Computed values

Crystal & Symmetry & Case & Theory & Remark & Result \\
\hline
cubic RuAl (ruthenium aluminide) & Pm-3m & [011]-oriented step edge on the aluminum-terminated (100) face, unreconstructed, one layer high, from the vicinal (3 -1 1) surface with terraces 6.3 Å wide, second lowest-energy edge termination in PBEsol at midway chemical potentials, whose least coordinated atom is Al with 4 neighbours, with 1 more Al atom per period than the crystal and its terraces would have & DFT (PBEsol) & the same calculation in r2SCAN+rVV10 missed its lab check & E_step per period (μ halfway between the pure-element limits) 1907 meV; step energy per unit length at chemical potentials midway between the pure-element limits 453.0 meV/Å; step formation energy per period in the Ru-rich limit (μ_Ru of pure Ru) 2522 meV; step formation energy per period in the Al-rich limit (μ_Al of pure Al) 1293 meV \\
hexagonal Ru (ruthenium) & P6_3/mmc & [-12-10]-oriented step edge on the (10-10) face, one-layer step derived from non-reconstructed vicinal (20-21), 8.5 Å terraces capped by a narrowly spaced plane pair, second most energetically favorable edge termination at the PBEsol level, its lowest-coordination site being Ru with 6 nearest neighbors & RPBE on rescaled PBEsol geometries & the same calculation in r2SCAN+rVV10 missed its lab check & step energy per repeat unit along the edge 609 meV; formation energy per unit length of step edge 223.2 meV/Å \\